Calculated properties

| formula | symmetry | theory | remark | result |
|---|---|---|---|---|
| YGaB2O6 | R-3, #148 | MACE-MPA-0+D3(BJ) (machine-learned potential) | - | lowest optical phonon frequency at Γ (imaginary shown as negative) 130.9 1/cm |
| TiSi3O8 | Cmmm, #65 | DFT (PBEsol) | - | lowest optical phonon frequency at Γ (imaginary shown as negative) 141.7 1/cm; average high-frequency dielectric constant 4.577; direction-averaged n(0) 2.139 |
| Ba5Ga6 | P-6m2, #187 | hybrid DFT (HSE06) | - | lowest optical phonon frequency at Γ (imaginary shown as negative) 43.80 1/cm |
| Sc2InAlN4 | P4mm | DFT (PBEsol) | - | lowest optical phonon frequency at Γ (imaginary shown as negative) -102.2 1/cm |
| Mo3Rh | Pm-3n, #223 | PET-OMAD-S (machine-learned potential) | - | lowest optical phonon frequency at Γ (imaginary shown as negative) 103.9 1/cm |
| SrRh2Se6 | P-31m | DFT (PBEsol) | - | lowest optical phonon frequency at Γ (imaginary shown as negative) -50.40 1/cm |
| Ca2Sb3AsP2 | P1, #1 | PET-OMat-S (machine-learned potential) | - | lowest optical phonon frequency at Γ (imaginary shown as negative) 58.20 1/cm |
| Ba2HfZrSb4 | P2/m, #10 | PET-MAD-S 1.6 (machine-learned potential) | - | lowest optical phonon frequency at Γ (imaginary shown as negative) 37.39 1/cm |
| Fe2AuNi4 | Imm2, #44 | PET-OMat-S (machine-learned potential) | - | lowest optical phonon frequency at Γ (imaginary shown as negative) 67.08 1/cm |
| CdMg2ZnTe4 | Pmm2, #25 | DFT (PBEsol) | - | lowest optical phonon frequency at Γ (imaginary shown as negative) 34.08 1/cm; average high-frequency dielectric constant 7.098; direction-averaged n(0) 2.664 |
| BaCr2O5 | Pmmn, #59 | DFT (r2SCAN) | - | lowest optical phonon frequency at Γ (imaginary shown as negative) 51.88 1/cm |
| Co2NiPtAl4 | Pmm2 | hybrid DFT (HSE06) | doubtful | lowest optical phonon frequency at Γ (imaginary shown as negative) 98.35 1/cm |
| Pt2Ni3Si4 | P3m1 | PET-OMat-S (machine-learned potential) | - | lowest optical phonon frequency at Γ (imaginary shown as negative) 58.61 1/cm |
| Li4Cu3 | I4/mmm, #139 | DFT (PBEsol) | - | lowest optical phonon frequency at Γ (imaginary shown as negative) 31.82 1/cm |
| CoCu3Sn4 | P-3m1, #164 | DFT (PBEsol) | - | lowest optical phonon frequency at Γ (imaginary shown as negative) 72.52 1/cm |
| Li2HgGeS3Se | Cm, #8 | DFT (PBEsol) | - | lowest optical phonon frequency at Γ (imaginary shown as negative) 45.87 1/cm |